non-crystalline In2O3, O atom (bonded to 4 In; 3.85 Å from the defect) at an O vacancy holding one H (charge +1; as H on metal; the missing O was bonded to 4 In; nearest metals In at 2.3 Å, In at 2.4 Å, In at 2.5 Å, In at 2.5 Å and In at 3.0 Å); LAK on r2SCAN geometries (remark: such values missed their lab check; a learned potential made the glass); oxygen-17 quadrupolar coupling C_Q: -1.19 MHz
clean Mo(110), C atom (bonded to 3 H and C; one of 12 alike) of intact adsorbed Hf(OtBu)4, coverage 0.65 per nm²; r2SCAN on r2SCAN+rVV10 geometries; C Bader charge (ground state): 0.06 e; Bader charge of C with the core hole (hole charge included): -1.12 e; adsorbate Bader electron gain in the core-hole state (overstates charge transfer): 0.53; max–min spread in initial-state C 1s chemical shifts among like atoms: 0.82 eV
F-dosed clean W(110), 14.2 F atoms/nm², one impact of a neutral 25 eV Ar atom, incident along the normal, on a line that passes 1.68 Å from F 1.6 Å above the top and 1.37 Å from F 1.3 Å above the top, slab at 0 K, depths below the host's highest atom, negative above it; r2SCAN molecular dynamics (remark: one trajectory, not a mean); depth of the projectile at t = 1.2 fs: -4.35 Å; depth of the projectile at t = 7.1 fs: -3.70 Å; depth of the projectile at t = 13 fs: -3.06 Å; depth of the projectile at t = 19.1 fs: -2.44 Å; depth of the projectile at t = 27.1 fs: -1.76 Å; depth of the projectile at t = 38.5 fs: -1.11 Å
clean Ir(111), loss peak (mostly the C-H stretch of CH3 bonded to N; the highest in wavenumber of 3 such) in the infrared difference spectrum (after less before, reacting groups only, field normal to the surface, 20 cm-1 line width) of the step NMe2* + H* → HNMe2 (earlier: HNMe2 dissociates at a bond to H), 1.0 nm² cell; r2SCAN+rVV10 (remark: not checked against measurements; the product may have lower forms); equivalent single-line IR intensity of the bleach (peak-height basis, per cell): 36 km/mol
diamond (Fd-3m) with Ga_C defects at a concentration of 5.5×10²¹ cm⁻³ (site fraction 3.12%), periodic array of neutral dopants, at the undoped r2SCAN lattice, site symmetry -43m; r2SCAN (remark: not checked against measurements); mean bond distance between the gallium atom and its first neighbours: 1.786 Å; off-site displacement of the gallium atom: 0.00 Å; mean NN distance d_NN of the replaced atom (undoped host): 1.541 Å
amorphous In-Ga-O with In:Ga = 3:1, O atom (bonded to 4 In; 3.93 Å from the defect) at interstitial H (charge -1; as H on metal; nearest metals In at 1.7 Å, In at 2.0 Å, In at 3.0 Å, In at 3.3 Å and In at 3.4 Å); r2SCAN (remark: such values missed their lab check; a learned potential made the glass; usually not the lowest form at this charge); oxygen-17 quadrupolar coupling C_Q: -3.07 MHz; asymmetry parameter of the nuclear quadrupole interaction: 0.41
h-BN in P63/mmc, Mg on B's site next to N on B's site, at the measured lattice, charge +1, atom: N with 3 N at 1.28 to 1.38 Å, part of the defect; r2SCAN; net Bader charge on N in the ground state: 0.06 e
amorphous In-Zn-O with In:Zn = 5:1, O atom (neighbours Zn at 2.03 Å (which has 5 O), In at 2.20 Å (5 O), In at 2.23 Å (5 O), In at 2.32 Å (6 O)), defect-free, quenched sample 4, 1 eV broadening, energy scale calibrated to ZnO's measured peak; r2SCAN with half a core hole (remark: such values missed their lab check; a learned potential made the glass); X-ray absorption onset E_onset at the O K edge (0.25 Mb criterion): 530.85 eV; spectral centroid E_c of the oxygen K-edge absorption in the range 528 to 548 eV: 538.16 eV; O K-edge XAS peak position (1st of 4 peaks): 532.8 eV; O K-edge photoabsorption peak location (no. 2 of 4): 535.6 eV; O K-edge XANES peak position (peak 3 of 4): 538.9 eV; oxygen K-edge absorption peak energy (4th of 4 peaks): 542.2 eV